Computed values

Compound & Symmetry & Case & Functional & Remark & Result \\
\hline
BaTi3O6 & P4/mmm & - & DFT-PBEsol & - & lattice constant a 3.912 Å; length of lattice vector c 7.621 Å; ρ 5.366 g/cm3; avg. NN distance rNN 2.061 Å \\
In2AlAs3 & P3m1 & - & DFT-PBEsol & - & theoretical Eg 0.16 eV \\
zinc-blende InAs & F-43m & -1.2% biaxial strain in the (111) plane & GFN1-xTB (tight binding) & - & E(ε) − E(0) 1.914 meV atom⁻¹; average in-plane stress (σxx + σyy)/2 (tensile > 0) -0.922 GPa \\
SiSn & Fm-3m & - & DFT (LDA) & - & average volume per atom 21.6 Å³/atom \\
NaCl-type thulium arsenide & - & - & DFT-PBEsol & without LO-TO splitting & maximum zone-center phonon frequency (no LO-TO splitting) 171 1/cm \\
ordered In0.5Ga0.5S & P-6m2 & - & HSE06@PBE & - & theoretical Eg 1.76 eV \\
MgZn2Te3 & Imm2 & - & DFT-PBEsol & - & hole effective mass mh* harmonically averaged over directions 0.247 m0 \\
InCrO3 & R3c & - & WC & - & conduction-band effective mass 0.37 m0 \\